compound  case  functional  remark  stable charge state with the Fermi level at the valence band maximum of bixbyite In2O3 [e]  equilibrium charge state (EF at the CBM of bixbyite-type In2O3) [e]
interstitial O near the interface of amorphous Al2O3 on bixbyite In2O3(001)  0.0 Å into the amorphous Al2O3 from interface 2, bonded to 2 Al + 1 O at charge +2, bonded to 4 In at charge -2  DFT (r2SCAN)  one site in one model; shallow levels aren't counted  1  0.00